DFT results

With DFT-r2SCAN, we obtain for TiMg2GeO6 (No. 146) (at 15 GPa) a calculated smallest direct gap of 4.035 eV.
Calculations on MoW3S8 (No. 187) (at 1.5 GPa) with PBE+D3(BJ) yield a hole mass (harmonic mean over directions) of 0.620 m_e.